Simulation summary

In₂GaSb₃ (space group P3m1) by PET-OMat-S (machine-learned potential) => volume 34.4 Å^3/atom